Simulation summary

rhombohedral Mn$_2$Ag$_2$MgO$_6$ in R$\bar{3}$, no. 148 was studied in DFT-r2SCAN, where its formation energy equals -1.7 eV/atom. Within DFT-r2SCAN, cubic Ti$_3$TaC$_4$ in Pm$\bar{3}$m, no. 221 is found to have a formation energy of -1.0 eV/atom. VSTe in I212121 was studied in revTPSS (remark: doubtful: it includes the strain energy of another functional's geometry), where its formation energy equals -0.2 eV/atom. Within DFT-PBEsol, monoclinic ZnNaKO$_2$ in C2/m, no. 12 is found to have a formation energy of -1.3 eV/atom. Within PET-MAD-S 1.6 (machine-learned potential), hexagonal SnNaSb in P6$_3$mc, no. 186 is found to have a formation energy of -0.3 eV/atom. Within r2SCAN+D3(BJ), Hf3Zr2TiCu6 in Cmm2 (remark: doubtful: it includes the strain energy of another functional's geometry) is found to have a formation energy of -0.1 eV/atom. monoclinic In$_3$AlN$_3$As in Pm, no. 6 was studied in OFR2 (remark: doubtful: it includes the strain energy of another functional's geometry), where its formation energy equals -0.3 eV/atom. GeSn11 in P31m was studied in DFT (LDA) (remark: doubtful: it includes the strain energy of another functional's geometry), where its formation energy equals 0.0 eV/atom. Mg7Sn in P-6m2 was studied in DFT-HSE06 (remark: doubtful: it includes the strain energy of another functional's geometry), where its formation energy equals 0.0 eV/atom. tetragonal BePb$_3$S$_4$ in P4/mmm, no. 123 was studied in DFT-r2SCAN, where its formation energy equals -0.5 eV/atom. Within DFT-PBEsol, monoclinic Hg$_2$Ca$_3$AsP$_3$ in Cm, no. 8 is found to have a formation energy of -0.7 eV/atom. CdSr2RhO5 in Immm was studied in DFT-r2SCAN, where its formation energy equals -1.8 eV/atom. Within DFT-PBEsol, tetragonal Pb$_2$RuLiO$_6$ in I4/m, no. 87 is found to have a formation energy of -1.2 eV/atom. tetragonal PtMn$_3$ in P$\bar{4}$m2, no. 115 was studied in BEEF-vdW (remark: doubtful: it includes the strain energy of another functional's geometry), where its formation energy equals -0.2 eV/atom. orthorhombic MoTiNb$_2$Se$_8$ in Pmm2, no. 25 was studied in r2SCAN+D3(BJ), where its formation energy equals -0.9 eV/atom. tetragonal CaSrTe$_4$ in P4/nbm, no. 125 was studied in DFT-PBEsol, where its formation energy equals -1.1 eV/atom. Within DFT-r2SCAN, orthorhombic GaZn$_2$AgS$_4$ in Aem2, no. 39 is found to have a formation energy of -0.8 eV/atom. Sc5HfCu4 in P4/mmm was studied in AM05 (remark: doubtful: it includes the strain energy of another functional's geometry), where its formation energy equals -0.2 eV/atom. Within DFT-r2SCAN, orthorhombic Co$_6$TiSi$_5$ in Cmmm, no. 65 is found to have a formation energy of -0.5 eV/atom. Within DFT (LDA), orthorhombic CoScBC in Pmc2$_1$, no. 26 (remark: doubtful: it includes the strain energy of another functional's geometry) is found to have a formation energy of -0.4 eV/atom. Within DFT-PBEsol, rhombohedral IrSc$_3$O in R$\bar{3}$c, no. 167 is found to have a formation energy of -1.7 eV/atom. Within DFT-r2SCAN, orthorhombic AlNiRhMn in Pmmm, no. 47 is found to have a formation energy of -0.7 eV/atom. Within DFT-HSE06, Zn4GeTeSe4 in I4/m (remark: doubtful: it includes the strain energy of another functional's geometry) is found to have a formation energy of -0.4 eV/atom. hexagonal AlRuNb$_4$C$_2$ in P$\bar{6}$m2, no. 187 was studied in DFT-r2SCAN, where its formation energy equals -0.5 eV/atom. Within DFT-r2SCAN, tetragonal AlKTe$_2$ in I4/mcm, no. 140 is found to have a formation energy of -1.0 eV/atom. Within DFT-r2SCAN, orthorhombic Ga$_6$Co$_5$Os in Immm, no. 71 is found to have a formation energy of -0.2 eV/atom. Within DFT (LDA), orthorhombic Pb$_3$Fe$_2$Mn in Cmmm, no. 65 is found to have a formation energy of 0.3 eV/atom. orthorhombic Mg$_{12}$RbCs$_2$As$_9$ in Cmmm, no. 65 was studied in DFT-PBEsol, where its formation energy equals -0.6 eV/atom. Within DFT-r2SCAN, orthorhombic MgHg$_3$CdSe$_5$ in C222$_1$, no. 20 is found to have a formation energy of -0.6 eV/atom. Mg10SeSTe8 in C222 was studied in DFT-r2SCAN (remark: doubtful: it includes the strain energy of another functional's geometry), where its formation energy equals -1.1 eV/atom. orthorhombic IrRhMo$_4$WTa in Pmm2, no. 25 was studied in DFT-HSE06, where its formation energy equals -0.1 eV/atom. Within DFT-HSE06, rhombohedral Zn$_2$Be$_2$NaP$_3$ in R3m, no. 160 (R3m order with 67% unlike pairs) is found to have a formation energy of -0.3 eV/atom.